Task: estimate the r2SCAN+rVV10 result for La₃ZnO (101) [#74].
Answer: surface energy 1.0 J/m2

Task: estimate the r2SCAN+rVV10 result for WF₆ (111) [#62].
Answer: surface energy 0.1 J/m2

Task: estimate the r2SCAN meta-GGA result for HfTaAlC (101̄0) [#186].
Answer: surface energy 2.1 J/m2

Task: estimate the r2SCAN meta-GGA result for Sr₂GaGeP (001) [#11].
Answer: surface energy 0.6 J/m2